First-principles data

HoAu2 in I4/mmm by DFT-HSE06 (remark: doubtful) => D(E) averaged from about 0.2 eV below to about 0.2 eV above E_F 0.290 states/eV per atom, spin polarization P close to the Fermi level 0.84 %
Cu7Zn2, (10-10) film, about 12 Å thick, with Ni for the outermost Cu by OFR2 => D(E) averaged from about 0.2 eV below to about 0.2 eV above E_F 0.425 states/eV per atom
YScCu in I4mm, (110) face, d_slab = 14.1 Å by SOGGA (remark: doubtful: it includes the strain energy of another functional's geometry) => surface formation energy 1.20 J m-2
NaCd2InS4 in I-42m, (100) face, d_slab = 9.0 Å by DFT-r2SCAN => surface formation energy 0.61 J m-2